* H(O) substitutional point defect at the 180° domain wall with (100) wall plane in FE orthorhombic Pca2_1 HfO$_{2}$, with the tetragonal pattern reversed and the polar layers in register, charge +1, defect at (0.25, 0.75, 0.25) of the non-polar parent's cell, 3-fold O site, one defect per 51 Å² of wall, wall moving with oxygen crossing the cation plane: LDA on r²SCAN+rVV10 geometries (remark: not checked against measurements) activation energy for motion of an equal area of pristine domain wall 0.124 eV
* wurtzite ZnO with Ga replacing Zn at the 180° domain wall on (10$\bar{1}$0), IDB* zigzag inversion boundary, net charge +1 on the defect, defect density on the wall 1 per 101 Å², wall moving as a whole flat front: r²SCAN on r²SCAN+rVV10 geometries (remark: not checked against measurements) activation energy for motion of an equal area of pristine domain wall 1.477 eV
* V_O at the 180° (100) domain wall in orthorhombic Pca2_1 Hf$_{0.5}$Zr$_{0.5}$O$_{2}$, with the tetragonal pattern reversed and the polar layers in register, cations ordered in planes that alternate along c, charge 0, defect at (0.25, 0.75, 0.25) of the non-polar parent's cell, 3-fold O site, one defect per 51 Å² of wall, wall moving with oxygen crossing the cation plane: r²SCAN+rVV10 (remark: not checked against measurements) activation energy for motion of an equal area of pristine domain wall 0.112 eV
* La_Hf + V_O complex at the (100)-plane 180° domain wall in Pca2₁ orthorhombic Hf$_{0.5}$Zr$_{0.5}$O$_{2}$, tetragonal motif retained, polar layers lined up, [001] layered cation order, net defect charge +1 e, frac. coords (0, 0, 0) and (0.25, -0.25, -0.25) in the nonpolar parent, O site (CN 3), 51 Å² of DW per defect, DW migration via O displacement within its own cation tetrahedron: LDA on r²SCAN+rVV10 geometries (remark: not checked against measurements; depends on the cell's width) activation energy for motion of an equal area of pristine domain wall 0.293 eV
* N(O) substitutional point defect at the 180° domain wall with (010) wall plane in FE orthorhombic Pca2_1 HfO$_{2}$, with the tetragonal pattern reversed and the polar layers in register, which is locally Pbca, charge -1, defect at (0.25, 0.75, 0.25) of the non-polar parent's cell, 3-fold O site, one defect per 53 Å² of wall, wall moving with oxygen staying in its cation tetrahedron: PBEsol on r²SCAN+rVV10 geometries (remark: not checked against measurements) activation energy for motion of an equal area of pristine domain wall 1.937 eV
* a vacancy of N at the 180° domain wall on (21-30) in wurtzite AlN, an IDB* with a kink every 2½ cells, whose step moves those kinks, at +4% biaxial strain across the polar axis, charge +1, one defect per 83 Å² of wall: LDA on r²SCAN+rVV10 geometries (remark: not checked against measurements) activation energy for motion of an equal area of pristine domain wall 0.598 eV
* Al_Hf + V_O complex at the (100)-plane 180° domain wall in Pca2₁ orthorhombic HfO$_{2}$, with the tetragonal pattern reversed and the polar layers in register, charge +1, defect at (0, 0, 0) and (-0.25, -0.25, -0.25) of the non-polar parent's cell, 3-fold O site, one defect per 51 Å² of wall, wall moving with oxygen crossing the cation plane: LDA on r²SCAN+rVV10 geometries (remark: not checked against measurements) activation energy for motion of an equal area of pristine domain wall 0.124 eV
* proton bound to O at the 180° domain wall on (11-20) in R3c LiTaO3, Y-type wall, q = +1, defect at (0.25, 0.625, 0.875) in the rhombohedral cell of the paraelectric parent, 81 Å² of wall per defect: r²SCAN on r²SCAN+rVV10 geometries (remark: not checked against measurements) activation energy for motion of an equal area of pristine domain wall 0.116 eV
* F in place of O at the 180° domain wall on (010) in polar orthorhombic (Pca21) HfO2, with the tetragonal pattern kept and the polar layers in register, charge +1, defect at (0.25, 0.25, 0.25) of the non-polar parent's cell, 4-fold O site, one defect per 53 Å² of wall, wall moving with oxygen staying in its cation tetrahedron: PBEsol on r²SCAN+rVV10 geometries (remark: not checked against measurements) activation energy for motion of an equal area of pristine domain wall 0.234 eV
* Ga(Zr) substitutional point defect at the 180° domain wall with (010) wall plane in FE orthorhombic Pca2_1 ZrO$_{2}$, Pbca-like wall, tetragonal mode reversed, polar layers in registry, charge state -1, defect at (0, 0, 0) in the nonpolar parent cell, one defect per 54 Å² of wall, wall motion with O passing through the cation plane: LDA on r²SCAN+rVV10 geometries (remark: not checked against measurements) activation energy for motion of an equal area of pristine domain wall 0.690 eV
* a vacancy of O at the 180° domain wall on (010) in polar orthorhombic (Pca21) HfO2, with the tetragonal pattern kept and the polar layers in register, at -1% biaxial strain across the polar axis, charge +2, defect at (0.25, 0.75, 0.25) of the non-polar parent's cell, 3-fold O site, one defect per 53 Å² of wall, wall moving with oxygen staying in its cation tetrahedron: PBEsol on r²SCAN+rVV10 geometries (remark: not checked against measurements) activation energy for motion of an equal area of pristine domain wall 0.182 eV
* Sc in place of Al paired with O in place of N at the 180° domain wall on (10-10) in wurtzite AlN, the zigzag inversion boundary IDB*, charge +1, defect at (0.333, 0.667, 0) and (0.333, 0.667, -0.5) of the non-polar parent's cell, one defect per 93 Å² of wall, wall moving held flat: LDA on r²SCAN+rVV10 geometries (remark: not checked against measurements) activation energy for motion of an equal area of pristine domain wall 2.976 eV
* indium on the lithium sublattice at the 180-degree (11$\bar{2}$0) domain wall in R3c-phase LiNbO$_{3}$, Y-type wall, q = +2, defect at (0.25, 0.25, 0.25) in the rhombohedral cell of the paraelectric parent, 82 Å² of wall per defect: r²SCAN on r²SCAN+rVV10 geometries (remark: not checked against measurements) activation energy for motion of an equal area of pristine domain wall 0.214 eV
* H(O) substitutional point defect at the 180° domain wall with (010) wall plane in FE orthorhombic Pca2_1 Hf$_{0.5}$Zr$_{0.5}$O$_{2}$, tetragonal mode preserved across the wall, polar layers in registry, layered cation order along c, q = +1, defect at (0.25, 0.75, 0.25) in the nonpolar parent cell, 3-fold coordinated O site, one defect per 53 Å² of wall, wall motion with O remaining in its cation tetrahedron: LDA on r²SCAN+rVV10 geometries (remark: not checked against measurements) activation energy for motion of an equal area of pristine domain wall 0.080 eV
* wurtzite AlN with Ge replacing Al at the 180° domain wall on (10$\bar{1}$0), IDB* zigzag inversion boundary, net charge +1 on the defect, defect density on the wall 1 per 185 Å², wall moving as a whole flat front: LDA on r²SCAN+rVV10 geometries (remark: not checked against measurements) activation energy for motion of an equal area of pristine domain wall 5.791 eV
* wurtzite AlN with Sn replacing Al at the 180° domain wall on (11$\bar{2}$0), armchair polarity-inversion boundary, defect charge +1, one per 107 Å² of interface, migration without kinks or bulging: PBEsol on r²SCAN+rVV10 geometries (remark: not checked against measurements) activation energy for motion of an equal area of pristine domain wall 1.873 eV
* Na in place of Pb at the 180° domain wall on (100) in tetragonal PbTiO3, with a and b clamped to SrTiO3, charge -1, defect at (0, 0, 0) of the non-polar parent's cell, one defect per 65 Å² of wall, wall moving held flat: r²SCAN+rVV10 (remark: not checked against measurements) activation energy for motion of an equal area of pristine domain wall 0.317 eV
* a vacancy of Pb paired with a vacancy of O at the 180° domain wall on (100) in tetragonal PbTiO3, with a and b clamped to SrTiO3, charge 0, defect at (0, 0, 0) and (-0.5, -0.5, 0) of the non-polar parent's cell, one defect per 65 Å² of wall, wall moving held flat: PBEsol on r²SCAN+rVV10 geometries (remark: not checked against measurements) activation energy for motion of an equal area of pristine domain wall 0.317 eV
* Y in place of Zr at the 180° domain wall on (010) in polar orthorhombic (Pca21) ZrO2, with the tetragonal pattern kept and the polar layers in register, charge -1, defect at (0, 0, 0) of the non-polar parent's cell, one defect per 54 Å² of wall, wall moving with oxygen staying in its cation tetrahedron: PBEsol on r²SCAN+rVV10 geometries (remark: not checked against measurements) activation energy for motion of an equal area of pristine domain wall 0.098 eV
* a vacancy of Li at the 180° domain wall on (11-20) in R3c LiNbO3, the Y wall, charge -1, defect at (0.25, 0.25, 0.25) of the non-polar parent's rhombohedral cell, one defect per 82 Å² of wall: r²SCAN on r²SCAN+rVV10 geometries (remark: not checked against measurements) activation energy for motion of an equal area of pristine domain wall 0.214 eV
* Ca in place of Ga at the 180° domain wall on (21-30) in wurtzite GaN, an IDB* with a kink every 2½ cells, whose step moves those kinks, charge -1, one defect per 87 Å² of wall: HSE06 on r²SCAN+rVV10 geometries (remark: not checked against measurements) activation energy for motion of an equal area of pristine domain wall 1.137 eV
* a vacancy of O at the 180° domain wall on (100) in tetragonal BaTiO3, with a and b clamped to SrTiO3, charge +2, defect at (0, 0.5, 0.5) of the non-polar parent's cell, one defect per 65 Å² of wall, wall moving held flat: LDA on r²SCAN+rVV10 geometries (remark: not checked against measurements; may not be converged with the cell's length) activation energy for motion of an equal area of pristine domain wall 0.350 eV
* La_Hf + V_O complex at the (110)-plane 180° domain wall in Pca2₁ orthorhombic HfO$_{2}$, with the tetragonal pattern reversed and the polar layers in register, charge +1, defect at (0, 0, 0) and (0.25, -0.25, 0.25) of the non-polar parent's cell, 3-fold O site, one defect per 73 Å² of wall, wall moving with oxygen crossing the cation plane: PBEsol on r²SCAN+rVV10 geometries (remark: not checked against measurements; depends on the cell's width) activation energy for motion of an equal area of pristine domain wall 0.276 eV
* N(O) substitutional point defect at the 180° domain wall with (100) wall plane in FE orthorhombic Pca2_1 ZrO$_{2}$, with the tetragonal pattern reversed and the polar layers in register, charge -1, defect at (0.25, 0.75, 0.25) of the non-polar parent's cell, 3-fold O site, one defect per 51 Å² of wall, wall moving with oxygen crossing the cation plane: HSE06 on r²SCAN+rVV10 geometries (remark: not checked against measurements) activation energy for motion of an equal area of pristine domain wall 0.079 eV
* wurtzite AlN with Be replacing Al at the 180° domain wall on (10$\bar{1}$0), IDB* zigzag inversion boundary, net charge -1 on the defect, defect density on the wall 1 per 185 Å², wall moving as a whole flat front: r²SCAN on r²SCAN+rVV10 geometries (remark: not checked against measurements) activation energy for motion of an equal area of pristine domain wall 6.017 eV
* La_Zr + V_O complex at the (010)-plane 180° domain wall in Pca2₁ orthorhombic ZrO$_{2}$, wall: locally Pbca with tetragonal pattern reversed and polar layers in register, charge: +1, defect positions: (0, 0, 0) and (-0.25, -0.25, -0.25) in nonpolar parent cell, site: O (CN 3), wall area per complex: 54 Å², wall motion: O crosses cation plane: LDA on r²SCAN+rVV10 geometries (remark: not checked against measurements) activation energy for motion of an equal area of pristine domain wall 0.690 eV
* wurtzite AlN with Ce replacing Al at the 180° domain wall on (10$\bar{1}$0), IDB* zigzag inversion boundary, net charge +1 on the defect, defect density on the wall 1 per 93 Å², wall moving as a whole flat front: PBEsol on r²SCAN+rVV10 geometries (remark: not checked against measurements) activation energy for motion of an equal area of pristine domain wall 2.868 eV
* missing N atom at the 180° domain boundary on (10$\bar{1}$0) in wurtzite-phase GaN, IDB* zigzag inversion boundary, net charge +1 on the defect, defect density on the wall 1 per 99 Å², wall moving as a whole flat front: r²SCAN+rVV10 (remark: not checked against measurements) activation energy for motion of an equal area of pristine domain wall 3.439 eV
* Fe in place of Ti paired with a vacancy of O at the head-to-tail 90° domain wall on (101) in tetragonal PbTiO3, charge +1, defect at (0.5, 0.5, 0.5) and (0.5, 0.5, 0) of the non-polar parent's cell, one defect per 89 Å² of wall: PBEsol on r²SCAN+rVV10 geometries (remark: not checked against measurements; a lower bound) activation energy for motion of an equal area of pristine domain wall 0.047 eV
* Mg in place of Hf at the 180° domain wall on (010) in polar orthorhombic (Pca21) Hf0.5Zr0.5O2, with the tetragonal pattern reversed and the polar layers in register, which is locally Pbca, cations ordered in planes that alternate along c, charge -2, defect at (0, 0, 0) of the non-polar parent's cell, one defect per 53 Å² of wall, wall moving with oxygen crossing the cation plane: HSE06 on r²SCAN+rVV10 geometries (remark: not checked against measurements) activation energy for motion of an equal area of pristine domain wall 0.849 eV
* Ta(Hf) substitutional point defect at the 180° domain wall with (010) wall plane in FE orthorhombic Pca2_1 Hf$_{0.5}$Zr$_{0.5}$O$_{2}$, opposite sign of tetragonal distortion in the two domains, no polar-layer offset, local Pbca structure, cations layered along [001], defect of charge +1 at fractional coordinates (0, 0, 0) of the paraelectric parent, wall area 53 Å² per defect, oxygen crosses the cation plane as the wall moves: HSE06 on r²SCAN+rVV10 geometries (remark: not checked against measurements) activation energy for motion of an equal area of pristine domain wall 0.849 eV
* W_Ti at the 180° (100) domain wall in tetragonal PbTiO$_{3}$, a and b locked to those of SrTiO$_{3}$, defect with q = +2 at (0.5, 0.5, 0.5) (non-polar parent cell, fractional), A$_{wall}$ = 65 Å² per defect, flat-wall switching path: LDA on r²SCAN+rVV10 geometries (remark: not checked against measurements; may not be converged with the cell's length) activation energy for motion of an equal area of pristine domain wall 0.360 eV